{"compound": "hexagonal Hf (0001)/cubic SrTiO₃ (100) stack", "method": "r2SCAN+rVV10", "remark": "this method failed a lab check: work of separation", "work of interfacial separation [J m⁻²]": 3.11}